Computed values

ordered Hf0.5Ti0.5Ge0.5Si0.5O4 (space group Pm) was studied in revPBE (remark: doubtful: it includes the strain energy of another functional's geometry), where its energy of mixing ΔE_mix (reference states: HfGe2SiO8 and HfTi2SiO8, both in space group Pm) equals -4.426 meV per atom.